Computed values

1. trigonal BaPtBiO6 (P312), S-for-O substitution, 1/18 substitution: MS1 density of electronic states g(E) within roughly 0.4 eV on either side of the Fermi level 0.592 states/eV per atom